First-principles data

According to WC, orthorhombic Al4PAsSb2 in Amm2 has a CBM effective mass of 0.17 m_e.